We ran r2SCAN+rVV10 on the reaction NiCp2 → Ni(C5H5)* + C5H5* (NiCp2 = bis(cyclopentadienyl)nickel) on bare (0001) face of ruthenium (1.01 nm² cell) (remark: this method missed its lab check on barriers; a higher saddle may lie on the way; crowded by its periodic images) and found that its energy of the transition state with respect to the separated reactants is -3.53 eV.